| formula | space group | case | functional | remark | result |
|---|---|---|---|---|---|
| pristine Cu2O(111) | - | surface Cu atom (bonded to H and O, and to C of the adsorbate; 0.6 Å below the adsorbate-free surface's top heavy atom) beside reacted AlEt3 (split into C4H10Al (on Cu and O) and C2H5O (with O from the slab, with no bond to the surface)), adsorbate coverage of 0.81 per nm² | r²SCAN on r²SCAN+rVV10 geometries | another termination may be more stable; the surface is metastable, as it has a lower form; other products may be lower | Bader charge of Cu (ground state) 0.53 e; Bader charge of Cu (with the core hole, counting its charge) 1.06 e |
| BP | F-43m | interstitial Cu at the coherent twin boundary on (111), a rotation twin, charge +1 | r²SCAN (VASP) | - | Bader charge of Cu (on the lowest site in the fault) 0.4 e; shortest Cu-B distance (on the lowest site in the fault) 2.043 Å; Bader charge of Cu (far from the fault) 0.4 e; shortest Cu-B distance (far from the fault) 2.053 Å |
| adsorbate-free Cu(111) | - | surface Cu atom (bonded to 9 Cu, and to N of the adsorbate; 0.2 Å above the adsorbate-free surface's top heavy atom) beside intact adsorbed (3-aminopropyl)triethoxysilane, adsorbate coverage of 0.67 per nm² | r²SCAN on r²SCAN+rVV10 geometries | - | Bader charge of Cu (ground state) 0.17 e; Bader charge of Cu (with the core hole, counting its charge) 0.67 e |
| TiSi (titanium monosilicide) | Pnma | Cu diffusing by the vacancy mechanism, on the Si site, paired with a V_Si, axes b < c < a | r2SCAN meta-GGA | - | Bader charge of Cu (in the lowest state) -1.20 e; magnetic moment of Cu (in the lowest state) 0 μB; relaxation volume (in the lowest state) -2.3 Å³; shortest Cu-Si distance (in the lowest state) 2.30 Å; shortest Cu-Ti distance (in the lowest state) 2.59 Å |
| Ni3Si (trinickel silicide) | Pm-3m | Cu(Si) | r2SCAN meta-GGA | - | Bader charge of Cu 0.04 e; magnetic moment of Cu 0.04 μB; relaxation volume 1.6 Å³; shortest Cu-Ni distance 2.48 Å |